| Formula | Space group | Theory | Electron-phonon resistivity at 300 K [μΩ-cm] |
|---|---|---|---|
| AlInZnZr | P4/mmm, tetragonal | r²SCAN | 8.3 |